r²SCAN run on SrPtZn [P63/mmc], (11-20) surface, 6.5 Å film finished: work function = 3.27 eV
GGA-PBEsol run on Nb2CoNi3 (10-10) [P6_3/mmc], t_film = 12.3 Å finished: work function = 4.37 eV
GGA-PBEsol run on MoCo2Ni (100) [I-4m2], t_film = 3.5 Å finished: work function = 4.75 eV
HSE run on L12 Mn3Sb (111) [Pm-3m], t_film = 8.7 Å finished: work function = 4.00 eV
GGA-PBEsol run on PdGa3, (100)-cut slab, ~8 Å thick, outermost Ga replaced by Si finished: work function = 4.68 eV
HSEsol+SOC run on BaSrIrGa [R3m], (11-20) surface, 6.5 Å film finished: work function = 2.67 eV
GGA-PBEsol run on fluorite-type nickel disilicide (311), t_film = 9.8 Å finished: work function = 5.01 eV; vs measured: NiSi2 (Fm-3m): work function = 5.03 eV
r²SCAN run on MgYPt2 (110) [P4/mmm], t_film = 9.8 Å finished: work function = 3.64 eV
r2SCAN+SOC run on CaPtSi (001) [P2_13], t_film = 6.3 Å finished: work function = 3.84 eV
r²SCAN run on MnPt7Ge2 (100) [I4/mmm], t_film = 7.9 Å finished: work function = 5.10 eV
HSE run on Sc3PtNi2 (110) [P4/mmm], t_film = 9.0 Å finished: work function = 3.54 eV
HSE run on HfPtNiIn [F-43m], (110) surface, 11.3 Å film finished: work function = 4.24 eV